Simulation summary

Task: estimate the MACE-MPA-0 (machine-learned potential) result for LuSi2NbO8 (space group #119).
Answer: atomic volume 11 Å3/atom